rev-vdW-DF2 run on CH3CCH on the Al/Ru-terminated (110) surface of RuAl (remark: this method missed its lab check on binding energies) finished: ΔG_ads (harmonic approximation, 200 °C, 10 Pa) = -1.72 eV, ΔG_ads (harmonic approximation, 300 °C, 10 Pa) = -1.45 eV, ΔG_ads (harmonic approximation, 400 °C, 10 Pa) = -1.18 eV
r2SCAN+rVV10//rev-vdW-DF2 run on AlH3(N(CH3)3) on Ni2Al3(10-11), Al termination (remark: the same calculation in rev-vdW-DF2 missed its lab check on binding energies) finished: ΔG_ads (harmonic approximation, 200 °C, 10 Pa) = -1.00 eV, ΔG_ads (harmonic approximation, 300 °C, 10 Pa) = -0.72 eV, ΔG_ads (harmonic approximation, 400 °C, 10 Pa) = -0.45 eV
optB88-vdW//rev-vdW-DF2 run on CH3CCH adsorbed on Al/Cu-terminated η2-CuAl(001) (axes b < c < a) (remark: the same calculation in rev-vdW-DF2 missed its lab check on binding energies) finished: ΔG_ads (harmonic approximation, 200 °C, 10 Pa) = -0.79 eV, ΔG_ads (harmonic approximation, 300 °C, 10 Pa) = -0.53 eV, ΔG_ads (harmonic approximation, 400 °C, 10 Pa) = -0.28 eV